First-principles data

formula & space group & system & method & remark & result \\
\hline
a-InGaZnO4 dosed with 6.0 HF per nm², starting from the bare surface & - & recoil ejection of F from the surface, single MD trajectory, 6.129 eV outward normal recoil of F (1 F-Zn, 1 F-In surface bonds, depth 0.38 Å below the top atom), cell area 1.16 nm², 0 K & r²SCAN molecular dynamics & the fragment may still share charge with the slab where its flight was stopped; a learned potential made the glass & instantaneous restoring force experienced by F at time 65.42 fs 0.29 eV/Å \\
cleavage of the Si-N bond in Si(OH)3-NHSi(NH2)3 (a Si3N4 model cluster) by aqueous F⁻ & - & 3 extra explicit H2O, [etchant] = 1 M, associative pathway & r²SCAN-D4/SMD//B3LYP-D4 & this method missed its lab check & Gibbs free energy of the product complex relative to the separated reactants at 25 °C -9.1 kJ mol⁻¹ \\
the reaction HI* → H* + I* on Mo(110) precovered with 2.7 CH2CHCH2 per nm² & - & 1.12 nm² cell & rev-vdW-DF2 & this method missed its lab check on clean surfaces' barriers & intrinsic activation energy of the surface step, from the adsorbed reactant 0.32 eV; Ea,rev (from separately adsorbed products) 2.76 eV \\
gas-phase abstraction Cu(P(CH3)3)(acac) + NH2 → Cu(CH3C(O)CHC(CH2)O)(P(CH3)3) + NH3 & - & acac: acetylacetonate & transition-state theory with Eckart tunneling on r²SCAN-D4//ωB97X-D3(BJ) & not checked against measurements & log10 rate constant (cm3 molecule-1 s-1, 100 °C, high-P limit) -13.6; log10 rate constant (cm3 molecule-1 s-1, 200 °C, high-P limit) -13.5; log10 rate constant (cm3 molecule-1 s-1, 300 °C, high-P limit) -13.4; log10 rate constant (cm3 molecule-1 s-1, 400 °C, high-P limit) -13.3 \\
the aqueous cleavage of the Si-O bond of Si((CH2)3NH2)(OH)2-OSiH3 (a cluster model of a low-k film or a silane's monolayer) by water (helped by H3PO4) & - & 3 further explicit waters, etchant at 1 mol/L, associative path & ωB97M-V/SMD//B3LYP-D4 & this method missed its lab check & Gibbs free energy of the reactant complex relative to the separated reactants at 25 °C -26.3 kJ mol⁻¹; Gibbs energy of the addition intermediate at 25 °C measured from the isolated reactants 35.0 kJ mol⁻¹; relative Gibbs energy of TS2 (Si-O cleavage and H transfer, 25 °C, separated reactants = 0) 39.3 kJ mol⁻¹; Gibbs free energy of the product complex relative to the separated reactants at 25 °C -17.8 kJ mol⁻¹ \\
reactant complex of the gas-phase silylation Cu(iPr-amd) + Si2Cl6 → Cu(SiCl3) + SiCl3N(C(CH3)(NCH(CH3)2))(CH(CH3)2) & - & singlet; iPr-amd: N,N'-diisopropylacetamidinate & r²SCAN-D4//ωB97X-D3(BJ) & not checked against measurements & ΔH(298 K) relative to separated reactants -139.1 kJ mol⁻¹ \\
monoclinic hafnium oxide & P21/c, no. 14 & complex formed by a S substitutional on O and a missing O atom, first O site 3-coordinate by Hf, mean 2.08 Å, second O site 3-coordinate by Hf, mean 2.08 Å, spin-only moments 1 μB (charge +3) and 0 μB (charge +2), charge +3 in a higher-lying local minimum & r2SCAN & it has rearranged away from the named sites; one charge is never the lowest (negative U); such values missed their lab check & ħΩ (charge +3, +3/+2 configuration coordinate) 23 meV; ΔE_rel at q = +2, initial geometry q = +3 1.07 eV; Huang–Rhys factor in charge state +2, starting from the geometry of charge state +3 33; ħΩ (charge +2, +3/+2 configuration coordinate) 27 meV; PL band width W(0 K) for electron capture by the +3 state 0.51 eV \\
tantalum (Ta) & Im-3m, no. 229 & S_Ta at the 1/2⟨111⟩ screw dislocation, dislocation with b = 1/2⟨111⟩ lying along ⟨111⟩, defect–image distance 8.5 Å along the line & PBEsol & - & distance between S and its closest neighboring atom in the bulk 2.52 angstrom; Lowdin charge of S, bulk -0.01 e \\
gaseous SiHCl(OH)2 & - & - & ωB97X-D3(BJ) & - & dipole moment μ 1.44 D \\
gaseous TiFCl3 & - & name: trichlorofluorotitanium & binary-encounter-Bethe (BEB) theory on G0W0 levels//ωB97X-D3(BJ) & not checked against measurements & total electron ionization cross section at 200 eV 11.0 Å²; total electron ionization cross section at 500 eV 6.57 Å²; total electron ionization cross section at 1000 eV 4.01 Å² \\
a shorted capacitor of tetragonal (P4mm) PbZr0.5Ti0.5O3 (001) between Ir-ended IrAl(001) electrodes & - & 17 cation planes thick, ending in (Zr,Ti)O2, ordered alloy, CsCl-type IrAl strained to fit the film, abrupt single-domain model & r²SCAN+rVV10 & the same calculation in HSE06 missed its lab check; the electrode is strained by up to 5.7%; sensitive to the k-mesh; carriers spilled into the film in r2SCAN+rVV10, so barriers and fields reflect a pinned band edge, not the interface & electron barrier Φe at the interface with negative bound polarization charge 1.15 eV; electron Schottky barrier height with polarization pointing toward the interface -0.24 eV; hole injection barrier at the electrode from which the polarization points away 1.68 eV; hole Schottky barrier height with polarization pointing toward the interface 3.06 eV \\
alpha-quartz silica & - & complex formed by a Sn substitutional on Si and Li at an interstitial site, ground-state structure at each charge state q & DD-r²SCAN & not checked against measurements & charge-state transition level (1+/0) referenced to the VBM 6.61 eV; pressure coefficient of the (+1/0) transition level relative to the valence band maximum 120 meV/GPa; d[EC − ε(+1/0)]/dP 9 meV/GPa \\
amorphous In-Zn-O with In:Zn = 2:1 & - & O atom (bonded to 4 In; 3.70 Å from the defect) at an O vacancy holding one H (charge -1; as H on metal; the missing O was bonded to 3 In; nearest metals In at 1.9 Å, In at 2.0 Å, In at 2.7 Å, Zn at 3.0 Å and Zn at 3.1 Å) & HSE06 on r²SCAN geometries & such values missed their lab check; a learned potential made the glass; it may ionize in a larger cell; metals trap two of the electrons, and in HSE06 such forms are almost never as stable as charge +1 & ¹⁷O C_Q 2.64 MHz \\
amorphous In-Zn-O with In:Zn = 1:3 & - & Zn atom (neighbours O at 1.95, 1.99, 2.04 and 2.07 Å; nearest metal Zn at 2.81 Å; 2.44 Å from the defect) at interstitial H (charge +1; as a hydroxyl; nearest metals Zn at 2.4 Å, Zn at 2.4 Å, Zn at 2.5 Å, Zn at 2.5 Å and In at 3.0 Å) & LAK on r²SCAN geometries & such values missed their lab check; a learned potential made the glass; includes a lasting rearrangement of the glass & C_Q(⁶⁷Zn) -17.3 MHz; EFG asymmetry parameter η 0.88 \\
MoO2Cl2* → MoO2Cl* + Cl* on I-precovered, Si-terminated Mo3Si(110) (5.9 I/nm²) & - & surface cell area 1.35 nm² & RPBE//rev-vdW-DF2 & the barrier may be far too high, as the path may not begin at the reactant's lowest pose; the layer rearranges into a higher form than its reference, and a lower one may exist & transition-state energy referenced to the vapor-phase reactant 2.87 eV \\
gas-phase silylation Ir(Me-amd)(CO)2 + Si2H6 → Ir(SiH3)(CO)2 + SiH3N(C(CH3)(NCH3))(CH3) & - & Me-amd: N,N'-dimethylacetamidinate & PW6B95-D3(BJ)//ωB97X-D3(BJ) & not checked against measurements & enthalpy of the singlet transition state for step 2 of 2 relative to the separated reactants at 298 K 10.7 kJ mol⁻¹ \\